| Formula | System | Functional | Remark | Result |
|---|---|---|---|---|
| amorphous Si<sub>3</sub>N<sub>4</sub> surface with 4.3 NH<sub>2</sub> nm⁻² and 4.3 NH nm⁻² | inhibitor layer of pyrrole (bound by pyrrole → C4H4N* + H*, opening a bond of the surface), 1.16 nm² cell | HSE06-D3(BJ)//r²SCAN+rVV10 | r2SCAN+rVV10 missed its lab check on layers' densities and losses; one more molecule would fit; one patch of a glass that a learned potential made; sensitive to the site; the slab has a lower form; this layer may not form | coverage-dependent reaction energy per added molecule (0.9 to 1.7 molecules per nm²) -1.13 eV; coverage-dependent reaction energy per added molecule (1.7 to 2.6 molecules per nm²) 0.01 eV |
| amorphous HfO2 with 6.7 OH per nm² | inhibitor layer of (dimethylamino)trimethylsilane (bound by SiMe3(NMe2) + H* → SiC3H9* + C2H7N), 1.19 nm² cell | ωB97M-V//r²SCAN+rVV10 | r2SCAN+rVV10 missed its lab check on layers' densities and losses; one patch of a glass that a learned potential made; sensitive to the site | coverage-dependent reaction energy per added molecule (0 to 0.8 molecules per nm²) -1.03 eV; coverage-dependent reaction energy per added molecule (0.8 to 1.7 molecules per nm²) -1.09 eV; coverage-dependent reaction energy per added molecule (1.7 to 2.5 molecules per nm²) -0.76 eV; coverage-dependent reaction energy per added molecule (2.5 to 3.3 molecules per nm²) -0.59 eV |
| bare Ru(0001) | inhibitor layer of 2,2,6,6-tetramethyl-3,5-heptanedione (enol) (bound by Hthd → C11H19O2* + ½ H2), 1.57 nm² cell | r²SCAN+rVV10 | this method missed its lab check on layers' densities and losses | coverage-dependent reaction energy per added molecule (0 to 0.6 molecules per nm²) -2.43 eV; coverage-dependent reaction energy per added molecule (0.6 to 1.3 molecules per nm²) -2.01 eV; coverage-dependent reaction energy per added molecule (1.3 to 1.9 molecules per nm²) -0.46 eV; coverage-dependent reaction energy per added molecule (1.9 to 2.5 molecules per nm²) 1.69 eV |
| bare (0001)-oriented α-Al<sub>2</sub>O<sub>3</sub> substrate | ordered monolayer of the thiol C10H5F17S (R-SH → RS* + H*, R = 1H,1H,2H,2H-perfluorodecyl, H* on a surface anion) | rev-vdW-DF2 | not checked against measurements; a small difference, which magnifies errors; at one density or more, a surface atom has sunk, which raises the work function, and another form may be as low | energy change per molecule added on taking the packing density from 2.04 to 2.56 per nm² (negative if energy is released) -1.4 eV |